DFT results

[PBE0-D3(BJ)//ωB97X-D3(BJ)] the gas-phase protolysis Mo(NH2)F5 + NH3 → Mo(NH2)2F4 + HF (remark: the same calculation in ωB97M-V missed its lab check on transition metals' reaction enthalpies): enthalpy change from reactants to products at 298 K = 21.4 kJ/mol